First-principles data

hydrogenated amorphous silicon carbonitride (a-SiCN:H, 21 at.% H, Si46N32C26H28 cell), one H2 molecule, bottleneck of one simulation box, ring composition Si6C3N3, nearest atom of the unperturbed glass 1.46 Å from the center, minimum guest–host separation r(H···H) = 1.81 Å | r2SCAN+rVV10 (remark: not checked against measurements; the glass is a bond-switching model; for the intact gas, which may also react with the glass) | permeation activation energy EP (maximum along the most favorable pathway through the glass, measured from the free gas) 1.54 eV | migration barrier from the lowest-energy site to the highest saddle point on the most favorable path through the glass 1.63 eV | ΔE_ZPE for the barrier to permeation 0.17 eV
the gas-phase dissociative electron attachment e⁻ + (CH2SiCl2)2 → C2H3Cl4Si2 (SMILES Cl[Si]1(Cl)[CH][Si](Cl)(Cl)C1) + H⁻, parent molecule: 1,1,3,3-tetrachloro-1,3-disilacyclobutane | r2SCAN-D4//ωB97X-D3(BJ) (remark: not checked against measurements) | minimum energy thermochemically required for the reaction at 0 K 3.36 eV
polar orthorhombic (Pca21) HfO2 with Ca on 3.12% of the cation sites and compensating vacancies on 1.56% of the O sites, (111) film at -2% biaxial strain, one quasi-random Hf31CaO63 cell | r2SCAN+rVV10 (remark: not checked against measurements) | unit-cell parameter a 5.190 Å | unit-cell parameter b 4.988 Å | lattice parameter c 5.031 Å
β-gallia, iron interstitial, q = +1, S = 3/2, without phonon–carrier scattering, n_def = 1×10²⁰ cm⁻³ | PBEsol (partly with r2SCAN force constants) + T-matrix and Boltzmann transport (remark: the same calculation in r2SCAN missed its lab check on dopants that give free carriers; the defect's scattering is probably a little low; leaves out scattering by the defect's spin or reorientation; rough, as an atom is too loosely held to be harmonic) | mean defect scattering rate of 1.5 THz phonons 8.1 ns⁻¹ | mean defect scattering rate of 2 THz phonons 16 ns⁻¹ | mean defect scattering rate of 3 THz phonons 89 ns⁻¹ | mean defect scattering rate of 4 THz phonons 84 ns⁻¹ | mean defect scattering rate of 6 THz phonons 110 ns⁻¹
Al7BN8 in Cm, C on Al's site, an ordered alloy, on the 4b site with 4 N neighbours at a mean 1.90 Å | hybrid DFT (HSE06) (remark: the host's gap may be too narrow; this method missed its lab check) | (1-/1+) charge transition level above the VBM 3.40 eV | (1-/1+) charge transition level below the CBM 1.65 eV
α-cristobalite SiO2 cut along the (101) plane and hydroxylated to 4.9 Q³ Si–OH groups per nm², etch step (*O)2Si(OH)2 + H2O(g) + NH3(g) → (*O)Si(OH)3 + *OH + NH3(g) (H2O breaking the Si-O back bond, with NH3 as the proton's relay; once the site has reacted with 1 H2O), 1.63 nm² supercell | r2SCAN+rVV10 (remark: this method missed its lab check on barriers; a higher saddle may lie on the way; the saddle covers only a later part of the step; the saddle covers only part of the step) | energy barrier for the back reaction from the adsorbed product complex 0.42 eV
Al2O3 (amorphous, 7.2 surface F per nm²), C atom (bonded to 2 H and C, and to Al of the surface) of intact adsorbed AlEt3, coverage = 0.90/nm2 | PBEsol ΔSCF on r2SCAN+rVV10 geometries (remark: not checked against measurements; one small patch, and a learned potential made the glass; the surface is metastable, as it has a lower form; partly dissociated, with a bond stretched by over 18%; a bond of the surface opens) | C 1s binding energy shift relative to C bonded to 2 H, C and Al in gas-phase triethylaluminum 0.95 eV
aqueous equilibrium [Ce(H2O)9]⁴⁺ + Cl⁻ ⇌ [CeCl(H2O)7]³⁺ + 2 H2O | PBE0-D3(BJ)/SMD//B3LYP-D4 with no outer waters (remark: the same calculation in ωB97M-V/SMD missed its lab check; the method's mean absolute error on like measurements is 8.8 log units) | log10 of the association constant at 25 °C 12.7
gaseous Ru(PhEt)(C4H6), name: (butadiene)(ethylbenzene)ruthenium | ωB97X-D3(BJ) | min. Ru-C distance (centre to ligand) 2.114 Å | max. central atom-ligand distance d(Ru-C) 2.228 Å | C4H6-Ru-PhEt angle 174 degrees
gaseous GaH2(NCMe), name: (acetonitrile)dihydridogallium | ωB97M-V//ωB97X-D3(BJ) (remark: not checked against measurements) | adiabatic electron affinity for forming the anion as weakly bound fragments 1.22 eV
monoclinic hafnium dioxide, pair made of strontium substituting for hafnium and a hydrogen interstitial, defect charge -1, C1 point symmetry | DFT (r2SCAN) | hydrogen–oxygen bond distance in the defect center 0.971 Å | H···O distance from the defect H atom to the nearest acceptor it points toward 1.948 Å | net spin magnetic moment 0 Bohr magnetons
NH3* on NH-precovered Rh(111), 7.9 NH nm⁻², 1.01 nm² surface supercell | r2SCAN+rVV10//rev-vdW-DF2 (remark: the same calculation in rev-vdW-DF2 missed its lab check on clean surfaces; the slab's lower magnetic state isn't used; it binds differently on the clean surface) | shift in adsorption energy vs. the clean surface (positive if weaker) 0.89 eV
monoclinic ZrO2 in P21/c, Cl on O's site next to a vacancy of O, charge -2, spin 1/2, on the O site with 4 Zr at a mean 2.21 Å and the O site with 3 Zr at a mean 2.09 Å, about C1 symmetry, nucleus: Zr with 7 O at 2.06 to 2.25 Å, 3.44 Å from the atom with the most spin | DD-PBE0 on HSE06 geometries | spin density integrated over the atom's Voronoi cell 0.010 electrons
gas-phase dissociative ionization e⁻ + Mo(PhEt) → Mo⁺ + PhEt + 2 e⁻, PhEt: ethylbenzene | r2SCAN-D4//ωB97X-D3(BJ) (remark: not checked against measurements) | minimum energy thermochemically required for the reaction at 0 K 8.21 eV
amorphous In-Zn oxide (In:Zn = 5:1), In atom (neighbours O at 1.97, 2.00, 2.03 and 2.22 Å; nearest metal In at 3.00 Å; 2.42 Å from the defect) at an O vacancy (charge +2; the missing O was bonded to 1 In and 2 Zn; nearest metals In at 2.4 Å, Zn at 2.4 Å, Zn at 2.7 Å, In at 3.6 Å and In at 3.7 Å) | HSE06 ΔSCF on r2SCAN geometries (remark: not checked against measurements; a learned potential made the glass; without the cell's charged background, about 0.2 eV higher per unit of positive charge) | In 3d BE shift vs. mean In BE of the defect-free film 0.65 eV
(0001) face of ruthenium with 25% of its hcp hollows filled by oxygen in a 2×2 superstructure, C atom (bonded to 2 O) of intact adsorbed CO2, coverage = 0.99/nm2 | PBEsol ΔSCF on r2SCAN+rVV10 geometries (remark: not checked against measurements) | XPS chemical shift of C 1s vs. C bonded to 2 O in CO2(g) (adsorbate-free surface work function added) -3.04 eV